First-principles data

Within GGA-PBEsol, tetragonal K$_4$InIBr$_4$ (space group I4/m) is found to have a formation energy of -1.57 eV per atom.
Within RPA@r2SCAN, tetragonal BiInO$_2$S (space group P4mm) is found to have a formation energy of -1.32 eV per atom.
CaPtZn2 (space group P4/mmm) was studied in BLYP, where its formation energy equals -0.51 eV per atom.
Within r²SCAN, cubic MgHf$_3$N$_4$ (space group Pm-3m) is found to have a formation energy of -1.83 eV per atom.
Within MS0, chalcopyrite BeSiN$_2$ is found to have a formation energy of -1.32 eV per atom.
Within rVV10, Ti2WC2 (space group R3m) (remark: doubtful: it includes the strain energy of another functional's geometry) is found to have a formation energy of -0.61 eV per atom.
Within r2SCAN+SOC, rhombohedral Cd$_4$ZnS$_3$Se$_2$ (space group R3m) is found to have a formation energy of -0.81 eV per atom.
tetragonal In$_6$PAs$_3$Sb$_2$ (space group P-4m2) was studied in TM, where its formation energy equals -0.10 eV per atom.
Within r2SCAN+D3(BJ), orthorhombic InGaSb$_2$ (space group Pmc2$_1$) (remark: doubtful: it includes the strain energy of another functional's geometry) is found to have a formation energy of -0.19 eV per atom.
BaAl (space group Cmcm) was studied in MS1 (remark: doubtful: it relaxed to a cell whose proportions differ from the given one's by over 8%), where its formation energy equals -0.19 eV per atom.
Within GGA-PBEsol, orthorhombic MoNi$_3$ (space group Pmmm) is found to have a formation energy of -0.03 eV per atom.
Within AM05, orthorhombic PdPtAu$_2$Cu$_2$In$_2$ (space group C222) (remark: doubtful: it includes the strain energy of another functional's geometry) is found to have a formation energy of -0.25 eV per atom.